Calculated properties

SiF2I* ⟶ SiFI* + F* at the Ni-terminated (100) facet of δ-phase Ni2Si (lattice constants b < a < c)
functional: harmonic transition-state theory on optB88-vdW//rev-vdW-DF2
remark: the same calculation in rev-vdW-DF2 missed its lab check on barriers; an adsorbate has partly split
log10 of the reverse rate constant in s⁻¹ at 300 °C, per site at unit coverages: 8.0

NH3 adsorbed on bare Pd(111), coverage 0.95 per nm², intact
functional: r²SCAN+rVV10
remark: this method missed its lab check
energy of adsorption, negative when adsorption is favorable: -1.10 eV

amorphous In-Ga-Zn oxide (In:Ga:Zn = 3:1:1), Zn atom (neighbours O at 1.95, 1.99 and 2.03 Å; H at 1.63 Å; nearest metal Zn at 2.79 Å; 1.63 Å from the defect) at interstitial H (charge -1; as H on metal; nearest metals Zn at 1.6 Å, Zn at 1.7 Å, In at 2.6 Å, In at 2.7 Å and In at 3.5 Å)
functional: HSE06 on r²SCAN geometries
remark: such values missed their lab check; a learned potential made the glass; usually not the lowest form at this charge; includes a lasting rearrangement of the glass; the sign means little, as η is near 1
electric quadrupole interaction constant C_Q(⁶⁷Zn): 13.9 MHz
electric field gradient asymmetry parameter: 0.91

a single Co adatom on Co(0001) with In in a quarter of its top layer
functional: RPBE
remark: the adatom is metastable, as it's lower once it enters or rearranges the surface; the added element's arrangement is assumed
energy change on exchange with a surface atom: -0.864 eV

In2O3 (amorphous), O atom (bonded to 4 In; 3.12 Å from the defect) at an O vacancy (charge 0; the missing O was bonded to 4 In; nearest metals In at 2.0 Å, In at 2.0 Å, In at 2.4 Å, In at 2.7 Å and In at 4.0 Å)
functional: r2SCAN meta-GGA
remark: such values missed their lab check; a learned potential made the glass; it may ionize in a larger cell
¹⁷O quadrupole coupling constant (C_Q): -1.49 MHz
electric field gradient asymmetry parameter: 0.23

free-standing (100) slab of polar orthorhombic (Pca21) Hf0.5Zr0.5O2 with 8 cation layers, polar axis along c, alternating Hf and Zr planes, clean surfaces
functional: r²SCAN+rVV10
remark: this method missed its lab check
expansion (+) or contraction (−) of the 1–2 cation layer spacing relative to bulk (numbering starts at the face the polarization points toward): 1.1 %
expansion (+) or contraction (−) of the 2–3 cation layer spacing relative to bulk (numbering starts at the face the polarization points toward): 0.7 %
expansion (+) or contraction (−) of the 3–4 cation layer spacing relative to bulk (numbering starts at the face the polarization points toward): 0.3 %
expansion (+) or contraction (−) of the 4–5 cation layer spacing relative to bulk (numbering starts at the face the polarization points toward): 0.2 %
expansion (+) or contraction (−) of the 5–6 cation layer spacing relative to bulk (numbering starts at the face the polarization points toward): 0.3 %
expansion (+) or contraction (−) of the 6–7 cation layer spacing relative to bulk (numbering starts at the face the polarization points toward): 0.8 %

surface reaction SiICH3_ads → CH3_ads + SiI_ads on tetragonal MoSi2(112), Si termination
functional: rev-vdW-DF2
remark: the surface itself rearranges
C–Si distance in the transition state, breaking bond: 2.14 angstrom
magnitude of the TS imaginary frequency with the slab atoms held fixed: 141 cm⁻¹
Bader charge on the adsorbate in the transition state (net): -0.31 e
change in forward activation energy on including zero-point energy: -0.05 eV

amorphous InGaZnO4 with a low mass density of 5.24 g cm⁻³, O atom (bonded to 1 In, 1 Ga and 1 Zn at 1.84 to 2.08 Å), quenched structure 8, no defects
functional: LAK on r²SCAN geometries
remark: such values missed their lab check; a learned potential made the glass
¹⁷O quadrupole coupling constant (C_Q): 4.89 MHz

amorphous oxide with a metal composition of In:Ga:Zn = 1:3:2, O atom (bonded to 2 Ga and 1 Zn at 1.87 to 2.04 Å), quenched structure 2, no defects
functional: LAK on r²SCAN geometries
remark: such values missed their lab check; a learned potential made the glass
¹⁷O quadrupole coupling constant (C_Q): 5.13 MHz

monoclinic hafnium oxide [#14], Ru interstitial, charge +2, spin 1, about Ci symmetry, nucleus: Ru with 4 O at 2.00 Å and 2 Hf at 2.56 to 2.57 Å, part of the defect and with the most spin
functional: PBEsol on HSE06 geometries
remark: transition-metal guests' couplings missed their lab check; the ground state is unsure; the orbital term is left out, and may be large
A_iso(¹⁰¹Ru): -69.0 MHz
axial component b of the ¹⁰¹Ru hyperfine tensor (A∥ = A_iso + 2b): 16.4 MHz

the reactant complex of the gas-phase protolysis ScBr3 + N2H4 → Sc(NH2NH)Br2 + HBr, singlet
functional: ωB97X-D3(BJ)
H-Br bond distance (bond that forms during the reaction): 3.14 angstrom
H-Br MBO (bond formed on reaction): 0.00

hydroxylated m-ZrO2(-111) at a bridging OH coverage of 4.5 nm⁻², surface Zr atom (bonded to 7 O, and to N of the adsorbate; 1.2 Å below the adsorbate-free surface's top heavy atom) beside the adsorbed product of the step O-H* + SiH2(NEt2)2 → O-SiH2(NEt2)* + HNEt2, adsorbed at a surface density of 0.75 × 10¹⁴ per cm²
functional: PBEsol ΔSCF on r²SCAN+rVV10 geometries
remark: its lab check passed, but had no case like this; the product may have lower forms; less sure for a transition metal in a compound
Zr 3d5/2 CLS relative to the substrate component: 0.35 eV

C2 adsorbed on the Al/Ni termination of NiAl(110)
functional: RPBE//rev-vdW-DF2
remark: the same calculation in rev-vdW-DF2 missed its lab check
reaction energy of formation from gaseous CH4 and gaseous H2: 4.42 eV

polar orthorhombic (Pca21) HfO2 with Sc on 6.25% of the cation sites and compensating vacancies on 1.56% of the O sites, clamped to the polar phase's (001) plane at -3% biaxial strain, in its own lowest orientation, one quasi-random Hf30Sc2O63 cell
functional: r2SCAN meta-GGA
remark: not checked against measurements
energy referenced to the polar Pca21 film: -62.5 meV per formula unit

bare W(110), reaction HfCp(NMe2)3 → Hf(C5H5)(NMe2)2* + NMe2* (HfCp(NMe2)3 = (cyclopentadienyl)tris(dimethylamido)hafnium) at a full inhibitor layer of butyl(dimethylamino)dimethylsilane (bound by SiMe2(nBu)(NMe2) → SiC8H20N* + ½ H2; 2.0 per nm²), less one molecule per cell,, 1.48 nm² cell, gas at 10 Pa
functional: transition-state theory on r²SCAN+rVV10
remark: not checked against measurements; from a constrained structure, not a true saddle; the top may be a constrained point on the way into the layer; with estimated vibrations
log10 of the prefactor of the reaction from the adsorbed state in s⁻¹ at 250 °C: 8.2
log10 of the first-order rate constant for reaction of the adsorbed species, in s⁻¹, at 250 °C: 3.0

dissociative electron attachment to gas-phase SiF3(OH) yielding SiF2(OH)⁻ + F
functional: PBE0-D3(BJ)//ωB97X-D3(BJ)
remark: not checked against measurements
thermodynamic threshold (T = 0 K): 4.85 eV